First-principles data

platinum digermanide (Pnnm)
functional: HSE06
density of states within about 0.4 eV of the Fermi energy: 0.290 states/eV per atom

MgHgZnCdTe4 (Cm)
functional: HSE06
calculated E_g: 1.36 eV

MnCuZn6 (P4/mmm)
functional: r2SCAN
volume per atom: 13.5 Å3/atom

PtPdSe4 (P21/c)
functional: r²SCAN+rVV10
volume per atom: 22.5 Å3/atom